First-principles data

hydroxylated α-cristobalite SiO2(101) with 4.9 single silanols per nm², reaction O-TaCl4* + AlEt3 → O-TaEtCl3* + AlEt2Cl (ligand swap with a co-reactant; following O-H* + TaCl5 → O-TaCl4* + HCl; the grafted Ta is bonded to one O and one OH of the surface), 1.63 nm² cell by r2SCAN+rVV10 → qB(reacting Ta, TS) 2.67 e, qB(reacting Cl, TS) -0.75 e, qB(reacting Al, TS) 2.36 e, qB(reacting C, TS) -0.58 e